Formula, System, Theory, Remark, Result
reaction Ni(dmap)2* + H* → Ni(dmap)* + Hdmap* on Ni-terminated δ-Ni2Si(100) (axes b < a < c), "Hdmap: 1-dimethylamino-2-propanol, dmap: 1-dimethylamino-2-propoxide", harmonic transition-state theory on rev-vdW-DF2, "this method missed its lab check on barriers; a lower path, on which other bonds change too, may exist; only an estimate, as no saddle converged", base-10 logarithm of the per-site forward rate constant in s⁻¹ at 200 °C and unit coverages 2.0; base-10 logarithm of the per-site forward rate constant in s⁻¹ at 300 °C and unit coverages 4.1; base-10 logarithm of the per-site forward rate constant in s⁻¹ at 400 °C and unit coverages 5.5; log10 of the reverse reaction rate per site in s⁻¹ at unit coverages and 300 °C -7.2
the reaction NH2* → NH* + H* on Si-terminated tetragonal WSi2(112), -, harmonic transition-state theory on rev-vdW-DF2, this method missed its lab check on barriers; the surface itself rearranges, base-10 logarithm of the forward reaction rate constant in s⁻¹ at 200 °C -4.2; base-10 logarithm of the forward reaction rate constant in s⁻¹ at 300 °C -1.4; base-10 logarithm of the forward reaction rate constant in s⁻¹ at 400 °C 0.6; log10 of the reverse reaction rate per site in s⁻¹ at unit coverages and 300 °C -1.6
"loss of one Cl atom from adsorbed AlClF2 to the Al/Co-terminated CoAl(110) surface, leaving AlF2* and Cl*", -, harmonic transition-state theory on rev-vdW-DF2, this method missed its lab check on barriers, base-10 logarithm of the forward reaction rate constant in s⁻¹ at 200 °C 11.9; base-10 logarithm of the forward reaction rate constant in s⁻¹ at 300 °C 12.1; base-10 logarithm of the forward reaction rate constant in s⁻¹ at 400 °C 12.2; log10 of the reverse reaction rate per site in s⁻¹ at unit coverages and 300 °C 9.8; log10 of the reaction probability per gas-surface collision at 300 °C 0.0
Si2H6(a) → SiH3SiH2(a) + H(a) on the Mo(110) surface with a preadsorbed fluorine density of 7.1 atoms/nm², lateral cell area: 1.12 nm², harmonic transition-state theory on rev-vdW-DF2, "this method missed its lab check on clean surfaces' barriers; the layer rearranges into a higher form than its reference, and a lower one may exist; an adsorbate has partly split; an adsorbed state may be short-lived; it may split as it lands; the barrier may be far too high, as the path may not begin at the reactant's lowest pose", base-10 logarithm of the forward reaction rate constant in s⁻¹ at 200 °C 10.0; base-10 logarithm of the forward reaction rate constant in s⁻¹ at 300 °C 10.7; base-10 logarithm of the forward reaction rate constant in s⁻¹ at 400 °C 11.2
CHCHCHCCHCH(ads) → CHCHCCH(ads) + C2H2(ads) on Ru(10-11), -, harmonic transition-state theory on RPBE//rev-vdW-DF2, -, base-10 logarithm of the forward reaction rate constant in s⁻¹ at 200 °C 6.8; base-10 logarithm of the forward reaction rate constant in s⁻¹ at 300 °C 7.9; base-10 logarithm of the forward reaction rate constant in s⁻¹ at 400 °C 8.7; log10 of the reverse reaction rate per site in s⁻¹ at unit coverages and 300 °C 4.2
"CH3O_ad → CH3_ad + O_ad on RhSi(011) (MnP-type, Si-terminated, axes b < a < c)", -, harmonic transition-state theory on r2SCAN+rVV10//rev-vdW-DF2, the same calculation in rev-vdW-DF2 missed its lab check on barriers, base-10 logarithm of the forward reaction rate constant in s⁻¹ at 200 °C -12.5; base-10 logarithm of the forward reaction rate constant in s⁻¹ at 300 °C -8.1; base-10 logarithm of the forward reaction rate constant in s⁻¹ at 400 °C -5.1; log10 of the reverse reaction rate per site in s⁻¹ at unit coverages and 300 °C -7.4
PH* → H* + P* on Ru/Si-terminated CsCl-type RuSi(110), -, harmonic transition-state theory on rev-vdW-DF2, this method missed its lab check on barriers, base-10 logarithm of the forward reaction rate constant in s⁻¹ at 200 °C 13.0; base-10 logarithm of the forward reaction rate constant in s⁻¹ at 300 °C 13.1; base-10 logarithm of the forward reaction rate constant in s⁻¹ at 400 °C 13.1; log10 of the reverse reaction rate per site in s⁻¹ at unit coverages and 300 °C 11.5
the reaction AlHCl2* → AlCl2* + H* on Al-terminated θ-CuAl2(001), -, harmonic transition-state theory on rev-vdW-DF2, this method missed its lab check on barriers, base-10 logarithm of the forward reaction rate constant in s⁻¹ at 200 °C 8.9; base-10 logarithm of the forward reaction rate constant in s⁻¹ at 300 °C 9.6; base-10 logarithm of the forward reaction rate constant in s⁻¹ at 400 °C 10.2; log10 of the reverse reaction rate per site in s⁻¹ at unit coverages and 300 °C 10.6; log10 of the reaction probability per gas-surface collision at 300 °C 0.0
EtCp* → cyclo[C(CHCH3)CHCHCHCH]* + H* on Rh(111), -, harmonic transition-state theory on r2SCAN+rVV10//rev-vdW-DF2, the same calculation in rev-vdW-DF2 missed its lab check on barriers; the slab's lower magnetic state isn't used, base-10 logarithm of the forward reaction rate constant in s⁻¹ at 200 °C 10.7; base-10 logarithm of the forward reaction rate constant in s⁻¹ at 300 °C 11.1; base-10 logarithm of the forward reaction rate constant in s⁻¹ at 400 °C 11.4; log10 of the reverse reaction rate per site in s⁻¹ at unit coverages and 300 °C 5.6
surface step Ta(CH3O)(ads) → Ta(ads) + CH3O(ads) on Al3Ta(110) with Al termination, -, harmonic transition-state theory on rev-vdW-DF2, this method missed its lab check on barriers, base-10 logarithm of the forward reaction rate constant in s⁻¹ at 200 °C 1.3; base-10 logarithm of the forward reaction rate constant in s⁻¹ at 300 °C 3.1; base-10 logarithm of the forward reaction rate constant in s⁻¹ at 400 °C 4.4; log10 of the reverse reaction rate per site in s⁻¹ at unit coverages and 300 °C 8.9
CHOH* → COH* + H* on the Si-terminated NiSi2(111) surface, -, harmonic transition-state theory on r2SCAN+rVV10//rev-vdW-DF2, the same calculation in rev-vdW-DF2 missed its lab check on barriers, base-10 logarithm of the forward reaction rate constant in s⁻¹ at 200 °C -2.1; base-10 logarithm of the forward reaction rate constant in s⁻¹ at 300 °C 0.5; base-10 logarithm of the forward reaction rate constant in s⁻¹ at 400 °C 2.4; log10 of the reverse reaction rate per site in s⁻¹ at unit coverages and 300 °C 6.1
reaction O2* → 2 O* on Al-terminated RuAl(100) precovered with 16.7 O per nm², lateral cell area: 1.07 nm², harmonic transition-state theory on RPBE//rev-vdW-DF2, "the surface itself rearranges; the layer rearranges into a lower form than its reference; it may split as it lands; the layer has a lower arrangement that the search missed; the barrier may be too high, as the path starts above the reactants' lowest state; counts from the reactant's rearranged layer; the top may be too high, as its layer is in a higher form than the reactant's; no saddle was found on the path", base-10 logarithm of the forward reaction rate constant in s⁻¹ at 200 °C 10.8; base-10 logarithm of the forward reaction rate constant in s⁻¹ at 300 °C 11.3; base-10 logarithm of the forward reaction rate constant in s⁻¹ at 400 °C 11.6
reaction NH* → H* + N* on Mo/N-terminated β-Mo2N(001), -, harmonic transition-state theory on r2SCAN+rVV10//rev-vdW-DF2, the same calculation in rev-vdW-DF2 missed its lab check on barriers, base-10 logarithm of the forward reaction rate constant in s⁻¹ at 200 °C 2.9; base-10 logarithm of the forward reaction rate constant in s⁻¹ at 300 °C 4.7; base-10 logarithm of the forward reaction rate constant in s⁻¹ at 400 °C 5.9; log10 of the reverse reaction rate per site in s⁻¹ at unit coverages and 300 °C 2.6
the reaction CH3CH(CH3)NC(CH3)NC(CH3)CH3* + O* → CH3CH(CH3)NC(CH3)NC(CH2)CH3* + OH* on Cu(111), -, harmonic transition-state theory on rev-vdW-DF2, this method missed its lab check on barriers, base-10 logarithm of the per-site forward rate constant in s⁻¹ at 200 °C and unit coverages 13.0; base-10 logarithm of the per-site forward rate constant in s⁻¹ at 300 °C and unit coverages 13.1; base-10 logarithm of the per-site forward rate constant in s⁻¹ at 400 °C and unit coverages 13.1; log10 of the reverse reaction rate per site in s⁻¹ at unit coverages and 300 °C 6.0
reaction CH3C(CH2)CH2* + O* → CH3C(CH)CH2* + OH* on the W(110) surface, -, harmonic transition-state theory on RPBE//rev-vdW-DF2, -, base-10 logarithm of the per-site forward rate constant in s⁻¹ at 200 °C and unit coverages -1.1; base-10 logarithm of the per-site forward rate constant in s⁻¹ at 300 °C and unit coverages 1.4; base-10 logarithm of the per-site forward rate constant in s⁻¹ at 400 °C and unit coverages 3.1; log10 of the reverse reaction rate per site in s⁻¹ at unit coverages and 300 °C 8.3
the reaction CH3CNHCH* → CH3CNCH* + H* on Ir(111), -, harmonic transition-state theory on optB88-vdW//rev-vdW-DF2, the same calculation in rev-vdW-DF2 missed its lab check on barriers, base-10 logarithm of the forward reaction rate constant in s⁻¹ at 200 °C -6.4; base-10 logarithm of the forward reaction rate constant in s⁻¹ at 300 °C -3.0; base-10 logarithm of the forward reaction rate constant in s⁻¹ at 400 °C -0.6; log10 of the reverse reaction rate per site in s⁻¹ at unit coverages and 300 °C 0.2
"loss of one H atom from adsorbed CH3C to the Ni/Si-terminated NiSi(111) surface, leaving CH2C* and H*", -, harmonic transition-state theory on rev-vdW-DF2, this method missed its lab check on barriers, base-10 logarithm of the forward reaction rate constant in s⁻¹ at 200 °C 4.4; base-10 logarithm of the forward reaction rate constant in s⁻¹ at 300 °C 5.8; base-10 logarithm of the forward reaction rate constant in s⁻¹ at 400 °C 6.8; log10 of the reverse reaction rate per site in s⁻¹ at unit coverages and 300 °C 3.6
Ti(HCl)N* formation from Ti(NH)Cl* on N/Ti-terminated TiN(100), -, harmonic transition-state theory on RPBE//rev-vdW-DF2, "probably too high; no saddle, and the path may rise further; a reactant or product has no intact minimum", base-10 logarithm of the forward reaction rate constant in s⁻¹ at 200 °C -14.3; base-10 logarithm of the forward reaction rate constant in s⁻¹ at 300 °C -9.3; base-10 logarithm of the forward reaction rate constant in s⁻¹ at 400 °C -5.8
Langmuir–Hinshelwood reaction between Si3H8* and Br* giving SiH3SiH2SiH2* and HBr* on Si-terminated TiSi(210) (axis convention b < c < a), -, harmonic transition-state theory on r2SCAN+rVV10//rev-vdW-DF2, "the same calculation in rev-vdW-DF2 missed its lab check on barriers; an adsorbate has partly split; a lower path, on which other bonds change too, may exist", base-10 logarithm of the per-site forward rate constant in s⁻¹ at 200 °C and unit coverages -3.3; base-10 logarithm of the per-site forward rate constant in s⁻¹ at 300 °C and unit coverages -0.3; base-10 logarithm of the per-site forward rate constant in s⁻¹ at 400 °C and unit coverages 1.7; log10 of the reverse reaction rate per site in s⁻¹ at unit coverages and 300 °C 7.6
reaction cyclo[CH(SiI2)CHCHCHCH]* → (Cp)* + SiI2* on Si-terminated CoSi2(111), -, harmonic transition-state theory on rev-vdW-DF2, this method missed its lab check on barriers, base-10 logarithm of the forward reaction rate constant in s⁻¹ at 200 °C 9.6; base-10 logarithm of the forward reaction rate constant in s⁻¹ at 300 °C 10.3; base-10 logarithm of the forward reaction rate constant in s⁻¹ at 400 °C 10.9; log10 of the reverse reaction rate per site in s⁻¹ at unit coverages and 300 °C 8.9
reaction Al(CH3CH(CH2)CH3)2(EtCp)* → Al(CH3CH(CH2)CH3)(EtCp)* + CH3CH(CH2)CH3* on Al/Ir-terminated IrAl(110), -, harmonic transition-state theory on rev-vdW-DF2, "this method missed its lab check on barriers; only an estimate, as no saddle converged", base-10 logarithm of the forward reaction rate constant in s⁻¹ at 200 °C 7.5; base-10 logarithm of the forward reaction rate constant in s⁻¹ at 300 °C 8.6; base-10 logarithm of the forward reaction rate constant in s⁻¹ at 400 °C 9.3; log10 of the reverse reaction rate per site in s⁻¹ at unit coverages and 300 °C 4.1; log10 of the reaction probability per gas-surface collision at 300 °C 0.0
Ti(CH3)* -> Ti(CH2)* + H* on γ-TiAl(110) with Al termination, -, harmonic transition-state theory on optB88-vdW//rev-vdW-DF2, "the same calculation in rev-vdW-DF2 missed its lab check on barriers; the barrier may be too low, as DFT didn't follow the whole path", base-10 logarithm of the forward reaction rate constant in s⁻¹ at 200 °C 5.2; base-10 logarithm of the forward reaction rate constant in s⁻¹ at 300 °C 6.5; base-10 logarithm of the forward reaction rate constant in s⁻¹ at 400 °C 7.5; log10 of the reverse reaction rate per site in s⁻¹ at unit coverages and 300 °C 4.1
the reaction MoOCl3* → MoCl3* + O* on Si-terminated Mo3Si(110), -, harmonic transition-state theory on optB88-vdW//rev-vdW-DF2, "the same calculation in rev-vdW-DF2 missed its lab check on barriers; the barrier may be too low, as DFT didn't follow the whole path", base-10 logarithm of the forward reaction rate constant in s⁻¹ at 200 °C 6.7; base-10 logarithm of the forward reaction rate constant in s⁻¹ at 300 °C 7.9; base-10 logarithm of the forward reaction rate constant in s⁻¹ at 400 °C 8.7; log10 of the reverse reaction rate per site in s⁻¹ at unit coverages and 300 °C 6.0; log10 of the reaction probability per gas-surface collision at 300 °C 0.0
elementary step Ta(CH3)3Cl2* + SiI3* → Ta(CH3)3Cl* + SiClI3* on Si-terminated TaSi2(10-12), -, harmonic transition-state theory on rev-vdW-DF2, this method missed its lab check on barriers, base-10 logarithm of the per-site forward rate constant in s⁻¹ at 200 °C and unit coverages -7.9; base-10 logarithm of the per-site forward rate constant in s⁻¹ at 300 °C and unit coverages -4.2; base-10 logarithm of the per-site forward rate constant in s⁻¹ at 400 °C and unit coverages -1.6; log10 of the reverse reaction rate per site in s⁻¹ at unit coverages and 300 °C 4.6